Computed values

trigonal P3Se2S [P-3m1] was studied in PET-MAD-S 1.6 (machine-learned potential) (remark: without LO-TO splitting), where its highest-frequency Γ mode without LO–TO splitting equals 253 1/cm. trigonal WMoSSe3 [P3m1] was studied in PET-MAD-S 1.6+D3(BJ) (machine-learned potential), where its cell volume per atom equals 19.9 Å^3/atom. Within MACE-MPA-0 (machine-learned potential), YScAlN3 [Imm2] is found to have a cell volume per atom of 11.7 Å^3/atom. A two-dimensional crystal of ordered VS1.5Se0.5 (in the Mo2S3Se lattice) was studied in LDA (remark: doubtful), where its WF equals 5.99 eV.